{"compound": "Ca₂MgNAs", "space_group": "P4/mmm, tetragonal", "method": "SCAN+rVV10", "E_form [eV atom⁻¹]": -1.18}
{"compound": "ordered CuIn₀.₅Ga₀.₅SeS", "space_group": "Fmm2, orthorhombic", "method": "hybrid DFT (HSE06)", "E_form [eV atom⁻¹]": -0.64}
{"compound": "SrAgI₅Br", "space_group": "P1, triclinic", "method": "MS-PBEl", "remark": "doubtful: it includes the strain energy of another functional's geometry", "E_form [eV atom⁻¹]": -0.71}
{"compound": "CaHgC₄N₄S₄", "space_group": "I4̄, tetragonal", "method": "rVV10", "remark": "doubtful: it includes the strain energy of another functional's geometry", "E_form [eV atom⁻¹]": -0.22}
{"compound": "BaZn₂SiGe", "space_group": "Imm2, orthorhombic", "method": "PET-MAD-S 1.6 (machine-learned potential)", "E_form [eV atom⁻¹]": -0.31}
{"compound": "FrAgCu₂TeSe", "space_group": "C2/m, monoclinic", "system": "2:2 superlattice", "method": "DFT (r2SCAN)", "E_form [eV atom⁻¹]": -0.43}
{"compound": "cadmium tin diarsenide", "space_group": "P4̄m2, tetragonal", "experiment": "CdSnAs2 (I-42d): formation enthalpy = -60.7 kJ/mol, or -0.157 eV/atom", "method": "r2SCAN+D3(BJ)", "remark": "doubtful: it includes the strain energy of another functional's geometry", "E_form [eV atom⁻¹]": -0.16}
{"compound": "Cd₃Hg₃Se₂Te₂S₂", "space_group": "Cm, monoclinic", "method": "MS1", "remark": "doubtful: it includes the strain energy of another functional's geometry", "E_form [eV atom⁻¹]": -0.36}
{"compound": "Ca₂SnTe₃", "space_group": "P3̄m1, trigonal", "method": "PET-OMat-S (machine-learned potential)", "E_form [eV atom⁻¹]": -1.18}
{"compound": "Na3VO4", "space_group": "P-43m", "experiment": "Na3VO4 (phase not stated): formation enthalpy = -1757.9 kJ/mol, or -2.2774 eV/atom (298 K)", "method": "LAK", "E_form [eV atom⁻¹]": -2.39}
{"compound": "BaAuZnIn", "space_group": "R3m", "method": "vdW-DF3-opt2", "remark": "doubtful: it includes the strain energy of another functional's geometry", "E_form [eV atom⁻¹]": -0.42}
{"compound": "V₄InC₂As", "space_group": "P6̄m2, hexagonal", "method": "PET-OMAD-S (machine-learned potential)", "E_form [eV atom⁻¹]": -0.53}
{"compound": "Ti₃V₂WRh₃Ga₃", "space_group": "Imm2, orthorhombic", "method": "hybrid DFT (HSE06)", "E_form [eV atom⁻¹]": -0.73}
{"compound": "Nb₂Pd", "space_group": "P4/nmm, tetragonal", "method": "DFT (r2SCAN)", "E_form [eV atom⁻¹]": -0.24}
{"compound": "CuAl3Sb2Te2", "space_group": "P-4m2", "method": "WC", "remark": "doubtful: it includes the strain energy of another functional's geometry", "E_form [eV atom⁻¹]": -0.22}
{"compound": "SrAgPdSi₂", "space_group": "I4̄m2, tetragonal", "method": "DFT (LDA)", "E_form [eV atom⁻¹]": -0.58}
{"compound": "Cu₂RuBr₆", "space_group": "R3̄, rhombohedral", "method": "rVV10", "E_form [eV atom⁻¹]": -0.56}
{"compound": "RhPTe", "space_group": "P2₁3, cubic", "method": "LAK", "remark": "doubtful: it includes the strain energy of another functional's geometry", "E_form [eV atom⁻¹]": -0.47}
{"compound": "scandium sesquiselenide", "space_group": "P2₁/m, monoclinic", "method": "vdW-DF2", "E_form [eV atom⁻¹]": -1.73}
{"compound": "ordered GaP₀.₂₅As₀.₂₅Sb₀.₅", "space_group": "Pmm2, orthorhombic", "method": "DFT (LDA)", "remark": "doubtful: it includes the strain energy of another functional's geometry", "E_form [eV atom⁻¹]": -0.20}
{"compound": "LiTlC", "space_group": "F-43m", "method": "TM", "E_form [eV atom⁻¹]": 0.76}
{"compound": "NiCu₂Sn₄", "space_group": "C2/m, monoclinic", "method": "OFR2", "remark": "doubtful: it includes the strain energy of another functional's geometry", "E_form [eV atom⁻¹]": -0.06}
{"compound": "ordered Ca₀.₂₅Sr₀.₇₅S", "space_group": "P4/mmm, tetragonal", "method": "DFT (LDA)", "E_form [eV atom⁻¹]": -2.32}
{"compound": "Pt2CoNiCu2Al4", "space_group": "Cm", "method": "DFT (r2SCAN)", "E_form [eV atom⁻¹]": -0.47}